First-principles data

When As2Cu2O7 (space group Fdd2, no. 43) is calculated with r²SCAN+U+rVV10, the largest altermagnetic splitting is 0.11 eV, the mean altermagnetic splitting is 0.018 eV and the lead of the best altermagnetic order over the best other is 0.0 meV per magnetic atom.